With HSE06, we obtain for interstitial H complexed with interstitial N in monoclinic HfO2 (P21/c, #14) (remark: H_i–N_i can rearrange into a lower defect; N_i can rearrange into a lower defect) a binding energy E_b (Fermi level at the host's own trapped hole's level, positive means attraction) of -0.34 eV, a binding energy E_b (Fermi level in the middle of the gap, positive means attraction) of 1.00 eV and a binding energy E_b (neutral pair from neutral constituents, positive means attraction) of 3.87 eV.

With HSE06, we obtain for Mg at the Al position complexed with a missing La atom in rhombohedral LaAlO3 (remark: the host may rearrange around Mg_Al–v_La(0)) a binding energy E_b (neutral pair from neutral constituents, positive means attraction) of 1.42 eV.

Calculations on Si at the Zr position complexed with a missing Zr atom in monoclinic ZrO2 (P21/c, #14) with HSE06 (remark: Si_Zr–v_Zr(-4) may not be converged; some electrons of Si_Zr(-2) may be the host's own; v_Zr can rearrange into a lower defect) yield a binding energy E_b (Fermi level at the conduction band minimum, positive means attraction) of 1.28 eV.

Calculations on Hf at the In position complexed with a Zn-on-Ga antisite in monoclinic indium gallium zinc oxide (InGaZnO4) (P2/m, #10) (ordered arrangement of the alloy atoms) with HSE06 yield a binding energy E_b ((Hf_In-Zn_Ga) (q = +1) formed from Hf_In (q = +1) + Zn_Ga (q = 0), positive means attraction) of 0.12 eV and a binding energy E_b ((Hf_In-Zn_Ga) (q = 0) formed from Hf_In (q = +1) + Zn_Ga (q = -1), positive means attraction) of 0.36 eV.

Calculations on Mg on Hf's site next to interstitial H in HfZrO4 (Pc) (an ordered alloy) with HSE06 (remark: the host may rearrange around Mg_Hf–H_i(+1); the host may rearrange around Mg_Hf(0)) yield a binding energy E_b ((Mg_Hf-H_i) (q = +1) formed from Mg_Hf (q = 0) + H_i (q = +1), positive means attraction) of 0.84 eV.

Calculations on Hf at the Ge position complexed with interstitial H in α-quartz GeO2 (P3121, #152) with HSE06 (remark: the host may rearrange around Hf_Ge–H_i(-1); the host may rearrange around H_i(-1)) yield a binding energy E_b (Fermi level at the conduction band minimum, positive means attraction) of 0.60 eV.

Calculations on N at the O position complexed with Si at the Ga position in beta-Ga2O3 with PBE0 yield a binding energy E_b ((N_O-Si_Ga) (q = +2) formed from N_O (q = +1) + Si_Ga (q = +1), positive means attraction) of -0.76 eV, a binding energy E_b ((N_O-Si_Ga) (q = +1) formed from N_O (q = 0) + Si_Ga (q = +1), positive means attraction) of -0.10 eV and a binding energy E_b ((N_O-Si_Ga) (q = 0) formed from N_O (q = -1) + Si_Ga (q = +1), positive means attraction) of 0.47 eV.

With HSE06, we obtain for Hf at the In position complexed with interstitial F in c-In2O3 (remark: Hf_In–F_i can rearrange into a lower defect; F_i(+1) can rearrange into a lower defect; F_i can rearrange into a lower defect) a binding energy E_b (Fermi level at the host's own trapped hole's level, positive means attraction) of 0.35 eV.